First-principles data

Task: estimate the DFT-r2SCAN result for the potassium europium vanadium oxide K3EuV2O8 (space group P2_1/m, No. 11).
Answer: average net Bader charge per K atom 0.86 e, average net Bader charge per Eu atom 2.17 e, average net Bader charge per V atom 2.22 e and average net Bader charge per O atom -1.15 e

Task: estimate the r2SCAN+rVV10 result for C2H5CuINS (space group P31c, No. 159).
Answer: modulus of the copper nuclear quadrupole coupling e²Qq/h 18.0 MHz, highest zero-field quadrupole resonance frequency of the Cu nuclei 9.07 MHz, S-site V_zz 16.8 ×10²¹ V/m², sulfur electric field gradient (EFG) asymmetry parameter 0.15, modulus of the sulfur nuclear quadrupole coupling e²Qq/h 28.3 MHz and highest zero-field quadrupole resonance frequency of the S nuclei 14.2 MHz

Q: What does DFT-r2SCAN give for intermetallic W3Cr (space group Fm-3m, No. 225)?
A: The site-projected magnetic moment of Cr is 0.50 μB.

Q: What does DFT-r2SCAN give for the palladium platinum copper antimonide PdPtCuSb (space group F-43m, No. 216)?
A: The volume is 16 Å³ per atom.

Task: estimate the DFT-r2SCAN result for intermetallic MgPd6Cu2 (space group P-3m1, No. 164).
Answer: Pd 4d orbital occupancy per atom 9.5, Pd 4d-band center vs. E_F (occupied states) -2.45 eV, Cu 3d orbital occupancy per atom 9.8 and Cu 3d-band center vs. E_F (occupied states) -1.97 eV

Task: estimate the DFT-r2SCAN result for InNb4C2Sb (space group P-6m2, No. 187).
Answer: Nb 4d PDOS at E_F (states/eV/Nb atom) 0.58, In 5s PDOS at E_F (states/eV/In atom) 0.027, In 5p PDOS at E_F (states/eV/In atom) 0.13, C 2p PDOS at E_F (states/eV/C atom) 0.074, Sb 5s PDOS at E_F (states/eV/Sb atom) 0.033 and Sb 5p PDOS at E_F (states/eV/Sb atom) 0.14

Q: What does DFT-r2SCAN give for intermetallic Sr4Cu2Zn3 (space group C2/m, No. 12)?
A: The Cu 3d orbital occupancy per atom is 9.9, the Cu 3d-band center vs. E_F (occupied states) is -3.10 eV, the Zn 3d orbital occupancy per atom is 10 and the Zn 3d-band center vs. E_F (occupied states) is -7.27 eV.

Q: What does r2SCAN+rVV10 give for the 119Sn Mössbauer parameters of yellow-phase SnCsI3?
A: The isomer shift (IS) at the Sn site relative to CaSnO3 or SnO2 is 4.00 mm/s, the QS(Sn) is 0.41 mm/s, the Sn-site V_zz is -4.88 ×10²¹ V/m² and the tin electric field gradient (EFG) asymmetry parameter is 0.34.

Q: What does r2SCAN+rVV10 give for intermetallic Ba2Au2Bi3 (space group C2/m, No. 12)?
A: The Ba-site V_zz is 5.45 ×10²¹ V/m², the barium electric field gradient (EFG) asymmetry parameter is 0.71, the modulus of the barium nuclear quadrupole coupling e²Qq/h is 31.1 MHz and the highest zero-field quadrupole resonance frequency of the Ba nuclei is 16.8 MHz.

Q: What does DFT-r2SCAN give for intermetallic Fe3CoAl4 (space group P4/mmm, No. 123)?
A: The shear modulus is 99.0 GPa, the Young modulus is 242 GPa, the Poisson's ratio (μ) is 0.22, the density is 5.66 g/cm³, the bulk modulus is 144 GPa and the A_U is 0.33.

Q: What does r2SCAN+U+rVV10 give for K4MnRu4(CO3)8·8H2O (space group P-1, No. 2)?
A: The K 3p orbital occupancy per atom is 6.0, the band center ε_3p − E_VBM of occupied K states is -12.60 eV, the Mn 3d orbital occupancy per atom is 5.2, the band center ε_3d − E_VBM of occupied Mn states is -2.54 eV, the Ru 4d orbital occupancy per atom is 6.4 and the band center ε_4d − E_VBM of occupied Ru states is -2.67 eV.

Task: estimate the r2SCAN+rVV10 result for GaAgGeTe4 (space group I-4, No. 82).
Answer: average net Bader charge per Ag atom 0.11 e, average net Bader charge per Ga atom 0.67 e, average net Bader charge per Ge atom 0.41 e and average net Bader charge per Te atom -0.30 e

Task: estimate the r2SCAN+rVV10 result for FeTa2S4 (space group P-3m1).
Answer: abs(m_spin) on Fe (SOC) 3.07 μB

Task: estimate the DFT-r2SCAN result for Co3Ge4 (space group C2/m).
Answer: 44 component of the elastic stiffness tensor in Voigt notation 83.1 GPa, 55 component of the elastic stiffness tensor in Voigt notation 69.5 GPa, 66 component of the elastic stiffness tensor in Voigt notation 71.5 GPa, 15 component of the elastic stiffness tensor in Voigt notation -28.9 GPa, 25 component of the elastic stiffness tensor in Voigt notation 20.6 GPa and 35 component of the elastic stiffness tensor in Voigt notation -13.0 GPa

Task: estimate the DFT-r2SCAN result for intermetallic NbAu8 (space group I4/mmm, No. 139).
Answer: plasma frequency 5.27 eV, RMS Fermi velocity 6.75 ×10⁵ m/s, product of electrical resistivity ρ and carrier mean free path λ 12.9 ×10⁻¹⁶ Ω m², minimum plasma energy ħω_p 4.82 eV, ω_p,max 6.07 eV and resistivity–mean free path product along the best axis 9.41 ×10⁻¹⁶ Ω m²

Q: What does DFT-r2SCAN give for RbCOF3 (space group P2_1/c, No. 14)?
A: The electron band mass is 0.58 mₑ.

Task: estimate the r2SCAN+rVV10 shifted to the HSE06 gap result for the rubidium protactinium uranium selenide Rb2PaU2Se6 (space group C2/m, No. 12).
Answer: refractive index along the b axis at 589 nm 1.88, index of refraction at 5° to the a-axis for a wavelength of 589 nm 1.95 and refractive index (589 nm, nearly ⊥ ab plane) 2.27

Q: What does DFT-r2SCAN give for intermetallic Hf2Ir (space group Fd-3m, No. 227)?
A: The formation energy from the elements is -0.8 eV/atom.

Task: estimate the DFT-r2SCAN result for intermetallic ScNiAl5 (space group P4/mmm, No. 123).
Answer: imaginary dielectric function ε_2 (interband only) at 0.5 eV 14, imaginary dielectric function ε_2 (interband only) at 0.75 eV 15, imaginary dielectric function ε_2 (interband only) at 1 eV 17, imaginary dielectric function ε_2 (interband only) at 1.25 eV 20, imaginary dielectric function ε_2 (interband only) at 1.5 eV 20 and imaginary dielectric function ε_2 (interband only) at 2 eV 29

Task: estimate the r2SCAN+U result for the potassium cadmium manganese fluoride K3CdMn2F9 (space group P-3m1, No. 164).
Answer: calculated minimum direct band gap 3.14 eV

Task: estimate the DFT-r2SCAN result for the manganese chromium vanadium selenide Mn2CrVSe6 (space group R3, No. 146).
Answer: DOS(E_F) 0.40 per eV per atom

Q: What does DFT-r2SCAN give for intermetallic ScNiZn4 (space group Pmma, No. 51)?
A: The perceptual lightness L* is 78, the redness (a*) is 3, the yellowness (b*) is -2 and the metric chroma C*_ab is 4.

Task: estimate the DFT-r2SCAN result for the magnesium zinc indium fluoride MgZnIn2F6 (space group Fm-3m, No. 225).
Answer: formation energy from the elements -2.6 eV/atom

Task: estimate the r2SCAN+rVV10 result for the barium indium arsenide Ba3InAs3 (space group Pnma, No. 62).
Answer: bulk-to-shear modulus ratio 1.73, speed of longitudinal sound waves 3.38 km s⁻¹, transverse sound velocity 1.93 km s⁻¹, mean sound speed 2.15 km s⁻¹, Debye temperature 199 K and κ_L,min 0.39 W/m·K

Task: estimate the DFT-r2SCAN result for the magnesium hafnium niobium nitride Mg4HfNb3N8 (space group R-3m, No. 166).
Answer: hyperbolic window width 0.58 eV and average interband contribution to Im(ε) in the 800–2500 nm range 4.3

Task: estimate the r2SCAN+rVV10 result for LiClO4·3H2O (space group P63mc).
Answer: m_e* (∥ ab) 0.57 mₑ and electron m* (∥ c) 0.63 mₑ

Q: What does DFT-r2SCAN give for the calcium neptunium titanium oxide CaNpTiO6 (space group P-31c, No. 163)?
A: The volume is 14 Å³ per atom.

Q: What does DFT-r2SCAN give for intermetallic BaMgPt (space group Pnma, No. 62)?
A: The imaginary dielectric function ε_2 (interband only) at 3 eV is 9.6 and the imaginary dielectric function ε_2 (interband only) at 5 eV is 4.3.

Task: estimate the r2SCAN shifted to the HSE06 gap result for the cobalt manganese chromium sulfide CoMnCr4S8 (space group F-43m, No. 216).
Answer: coefficient of direct absorption for 589 nm light 0.00 per μm and ideal solar cell efficiency for a 0.5 μm thick absorber with direct absorption only 13.3 %

Q: What does DFT-r2SCAN give for the lanthanum manganese iron sulfide La3MnFeS7 (space group P6_3, No. 173)?
A: The magnetic ordering temperature in the mean-field approximation is 420 K, the asymptotic Curie temperature is -304 K, the energy span of the magnon dispersion is 45 meV, the speed of the fastest magnons is 12 km s⁻¹ and the smallest spin wave velocity is 8.1 km s⁻¹.

Task: estimate the r2SCAN+rVV10 result for the tin telluride SnTe3 (space group P4/mmm, No. 123).
Answer: d_NN(Sn–Te) 3.16 Å and minimum Te–Te interatomic distance 3.16 Å

Q: What does DFT-r2SCAN give for intermetallic Y3Au2Zn9 (space group Immm, No. 71)?
A: The hyperbolic window width is 0.00 eV and the average interband contribution to Im(ε) in the 800–2500 nm range is 49.